DFT results

Formula, Case, Functional, Remark, Shortest C-H bond distance [Å], Largest bond length d(C–H) [Å], C-N bond distance [Å], Height h above the top non-H atom of the adsorbate-free slab [Å]
OH-terminated α-cristobalite SiO₂(101) bearing 4.9 single Si–OH groups per square nanometer, "C atom (in C7H13N2Zr; bonded to 3 H and N; one of 2 alike) of the adsorbed product of the step O-Zr(C5H5)(NMe2)2* + NH3 → O-Zr(C5H5)(NH2)(NMe2)* + HNMe2 (earlier: ZrCp(NMe2)3 binds at O-H and loses NMe2 as HNMe2), adsorbed at a surface density of 0.61 × 10¹⁴ per cm²", r2SCAN+rVV10, the product may have lower forms, 1.09, 1.10, 1.44, 3.8